First-principles data

CoRu3Ta4 in I4/mmm, tetragonal by SevenNet-0 (machine-learned potential) => elastic stiffness coefficient c44 37.37 GPa, Poisson's ratio from the Hill-averaged bulk and shear moduli 0.447, longitudinal acoustic velocity (polycrystalline average) 3.771 km s⁻¹, shear sound speed (polycrystalline) 1.172 km s⁻¹, Debye temperature ΘD from the average sound velocity 158.0 K
Nb3TiSi2Sn2 in P3m1, trigonal by PET-OMAD-S (machine-learned potential) => elastic stiffness coefficient c44 117.5 GPa, Poisson's ratio from the Hill-averaged bulk and shear moduli 0.304, longitudinal acoustic velocity (polycrystalline average) 5.294 km s⁻¹, shear sound speed (polycrystalline) 2.811 km s⁻¹, Debye temperature ΘD from the average sound velocity 353.0 K
Ga4Co3Mn in P4/mmm, tetragonal by PET-OMat-S (machine-learned potential) => elastic stiffness coefficient c44 92.39 GPa, Poisson's ratio from the Hill-averaged bulk and shear moduli 0.308, longitudinal acoustic velocity (polycrystalline average) 5.227 km s⁻¹, shear sound speed (polycrystalline) 2.752 km s⁻¹, Debye temperature ΘD from the average sound velocity 396.3 K
GaSc3N3As in P3m1 by PET-MAD-S 1.6 (machine-learned potential) => elastic stiffness coefficient c44 0.61 GPa, Poisson's ratio from the Hill-averaged bulk and shear moduli 0.460